Computed values

| formula | system | theory | remark | smallest-magnitude principal value of the ⁶⁹Ga hyperfine tensor [MHz] | intermediate-magnitude principal value of the ⁶⁹Ga hyperfine tensor [MHz] | gallium-69 hyperfine parameter along the principal axis of strongest coupling [MHz] |
|---|---|---|---|---|---|---|
| wurtzite GaN | Li_Ga–Fe_Ga complex, charge -1, spin 3, about Cs symmetry, nucleus: Ga with 4 N at 1.92 to 1.95 Å, 5.23 Å from the atom with the most spin | HSE | a state with opposed spins is lower; not HSE06's ground state; the isotropic part lacks core polarization | -15.1 | -16.4 | -16.7 |
| beta-Ga2O3 | Li_Ga–Fe_Ga complex, charge 0, spin 5/2, on the Ga site with 4 O at a mean 1.84 Å and the Ga site with 6 O at a mean 2.00 Å, about C1 symmetry, nucleus: Ga with 6 O at 1.92 to 2.09 Å, 5.61 Å from the atom with the most spin | HSE | the isotropic part lacks core polarization | -12.2 | -12.4 | -12.8 |